[r²SCAN+rVV10] Ima2 Ca2Ga2O5(110) on R-3m RbLaO2(10-14): work of separation = 1.12 J/m², shortest distance across = 1.81 Å, interface dipole = 1.61 eV
[r²SCAN+rVV10] Fm-3m Mg2Si(110) on a Fddd RuAl2(111) substrate: work of separation = 1.86 J/m², shortest distance across = 2.50 Å, interface dipole = -0.362 eV
[r²SCAN+rVV10] Im-3m Mo(110) on a P6_3mc MoN(10-10) substrate: work of separation = 4.63 J/m², shortest distance across = 2.14 Å, contact potential = 0.236 eV
[r²SCAN+rVV10] F-43m CdTe(110) on a P4_2/mmc PtS(110) substrate: work of separation = 0.725 J/m², shortest distance across = 2.52 Å, interface dipole = -0.639 eV
[r²SCAN+rVV10] Fm-3m SrF2(110) on Pm-3m BaSnO3(110): work of separation = 0.913 J/m², shortest distance across = 2.40 Å, interface dipole = -1.09 eV
[r²SCAN+rVV10] Cmcm ZrSi(010) on a F-43m CdSe(100) substrate (remark: this method failed a lab check: work of separation): work of separation = 1.45 J/m²
[r²SCAN+rVV10] P2/c InTaO4(110) on Pm-3m LaAlO3(110): work of separation = 2.26 J/m², shortest distance across = 1.90 Å, interface dipole = 0.0221 eV
[r²SCAN+rVV10] F-43m InAs(110) on a P3_121 Te(10-10) substrate: work of separation = 0.538 J/m², shortest distance across = 2.67 Å, interface dipole = -0.0712 eV